LiHS·H2O (space group Pmn21) / optB86b-vdW / density: 1.30 g/cm³ / energy relative to competing phases: 23 meV atom⁻¹
YMn4Cu4Al4 (space group I4/mmm) / r2SCAN / density: 5.71 g/cm³ / atomisation energy per atom: 3.85 eV/atom / density of states at the Fermi level: 0.386 per eV per atom
Cs2Na2PdSn4 (space group C2/c) / PBE / density: 4.24 g/cm³ / energy relative to competing phases: 19 meV atom⁻¹ / atomisation energy per atom: 2.53 eV/atom
MgPdIn (space group I4mm) / r2SCAN+rVV10 / density: 7.65 g/cm³ / energy relative to competing phases: 8 meV atom⁻¹ / atomisation energy per atom: 3.50 eV/atom / density of states at the Fermi level: 0.27 per eV per atom
Mn2OCl2 (space group I-4m2) / r2SCAN+U+rVV10 / density: 3.27 g/cm³ / energy relative to competing phases: 107 meV atom⁻¹
LuAsS (space group Pnma) / r2SCAN / density: 7.94 g/cm³ / energy relative to competing phases: -10 meV atom⁻¹ / atomisation energy per atom: 5.06 eV/atom / density of states at the Fermi level: 0.01 per eV per atom
LiMn2GeO6 (space group P-1) / r2SCAN+U / density: 4.58 g/cm³ / energy relative to competing phases: 21 meV atom⁻¹
Hf2MnFe2Ga (space group Cmcm) / r2SCAN / density: 10.94 g/cm³ / energy relative to competing phases: 8 meV atom⁻¹ / atomisation energy per atom: 5.01 eV/atom / density of states at the Fermi level: 0.49 per eV per atom
TaZn4 (space group P4/mmm), nonmagnetic calculation / r2SCAN / density: 9.87 g/cm³ / atomisation energy per atom: 2.84 eV/atom / density of states at the Fermi level: 0.24 per eV per atom
BaRh2SnGe (space group P4/nmm) / r2SCAN / density: 7.76 g/cm³ / energy relative to competing phases: 22 meV atom⁻¹ / atomisation energy per atom: 4.73 eV/atom / density of states at the Fermi level: 0.30 per eV per atom
LaCo2Ni3 (space group P6/mmm) / PBE / density: 8.32 g/cm³ / energy relative to competing phases: 91 meV atom⁻¹ / atomisation energy per atom: 4.88 eV/atom / density of states at the Fermi level: 1.60 per eV per atom
FeTaSe3 (space group P2_1/m) / r2SCAN+rVV10 / density: 7.19 g/cm³ / energy relative to competing phases: 11 meV atom⁻¹ / atomisation energy per atom: 4.98 eV/atom / density of states at the Fermi level: 0.10 per eV per atom